DFT results

In the lab, Cs2SnI6 (Fm-3m) shows an ionisation energy of 5.92 eV (approximate value, X-ray photoelectron spectroscopy).
Task: estimate the PBE0@PBE result for a Cs₂SnI₆ double perovskite(111) slab (20.9 Å thick layer).
Answer: ionization potential (IP) 6.79 eV

Q: What does DFT-PBEsol give for an InBNP(112̄0) slab (R3m) (6.8 Å thick layer)?
A: The ionization potential (IP) is 4.86 eV.

Task: estimate the HSE06@PBE result for a Cs₂O(112̄0) slab (R3̄m) (4.2 Å thick layer).
Answer: ionization potential (IP) 3.14 eV

Q: What does DFT-PBE give for a C(101̄1) slab (R3̄) (H-terminated 7.1 Å slab)?
A: The ionization potential (IP) is 4.18 eV.

Task: estimate the DFT-PBEsol result for an ordered Si₀.₅Ge₀.₅(101̄0) slab (P6₃mc) (H-terminated 13.6 Å slab).
Answer: ionization potential (IP) 4.33 eV

Q: What does HSEsol give for an AgCuO(100) slab (P4₃22) (13.2 Å thick layer)?
A: The ionization potential (IP) is 6.29 eV.

Q: What does revPBE+D3(BJ) give for the (100) surface of La2GaAlO6 (I4/m) (10.8 Å film)?
A: The ionization potential (IP) is 6.06 eV.

Q: What does HSE06@PBE give for a two-dimensional crystal of ordered InSe₀.₅S₀.₅ (P3m1) (N = 2 layers)?
A: The ionization potential (IP) is 6.18 eV.

Task: estimate the DFT (r2SCAN) result for a ThPdSn(110) slab (F4̄3m) (9.5 Å thick layer).
Answer: ionization potential (IP) 3.53 eV

Task: estimate the B3LYP result for an Al₂AsBi(112̄0) slab (P3m1) (6.4 Å thick layer).
Answer: ionization potential (IP) 5.16 eV

Task: estimate the HSE06+D3(BJ) result for a Lu₄S₅O(100) slab (C2) (14.7 Å thick layer).
Answer: ionization potential (IP) 6.19 eV

Q: What does RPBE+D3 give for a (001)-oriented film of SiO₂ (≈9 Å thick, O → S substitution at the outermost O sites)?
A: The ionization potential (IP) is 6.98 eV.

Task: estimate the PBE+D3 result for a sheet of GaTe.
Answer: ionization potential (IP) 5.27 eV

Q: What does HSE06@PBE give for a RhTaO₄(110) slab (I4₁md) (9.5 Å thick layer)?
A: The ionization potential (IP) is 7.52 eV.

Q: What does DFT-PBE give for a HfSnO₄(010) slab (Cmmm) (10.3 Å thick layer)?
A: The ionization potential (IP) is 6.95 eV.

Q: What does HSE06@PBE give for a zincblende BP(110) slab (9.6 Å thick layer)?
A: The ionization potential (IP) is 6.02 eV.